r2SCAN run on triclinic Na8GaAl4HSi6BO26F (111) surface in P1 (remark: may be polar) finished: γ_surf = 1.26 J/m²
r2SCAN+rVV10 run on rhombohedral RaB2O4 (10-17) surface in R-3 finished: γ_surf = 0.55 J/m²
r2SCAN run on monoclinic Ag2Cd2InV3O12 (010) surface in Cc finished: γ_surf = 0.65 J/m²
r2SCAN run on Tm3Rh2Ge2 in Pbcm, (012) surface finished: γ_surf = 1.38 J/m²
r2SCAN run on triclinic Ti8OsSi15O48 (1-10) surface in P1 finished: γ_surf = 0.81 J/m²
r2SCAN+U+rVV10 run on monoclinic NaNi2ScO6 (001) surface in Cc, non-spin-polarized (remark: may be polar) finished: γ_surf = 0.93 J/m²
r2SCAN run on Mn2Co3Ge in Cmmm, (132) surface finished: γ_surf = 2.08 J/m²
r2SCAN run on monoclinic La2Zr4Al3C3 (13-2) surface in C2/m finished: γ_surf = 1.47 J/m²
r2SCAN run on tetragonal Mg6Hf9N16 (102) surface in I-42m finished: γ_surf = 2.75 J/m²
r2SCAN run on trigonal BiW2S4Cl3 (10-12) surface in P312 (remark: may be polar) finished: γ_surf = 0.49 J/m²
r2SCAN+rVV10 run on GeSi3C4 in P63mc, (21-30) surface finished: γ_surf = 3.50 J/m²
r2SCAN run on PbZrO3 in R3c, (01-12) surface (remark: may be polar) finished: γ_surf = 1.15 J/m²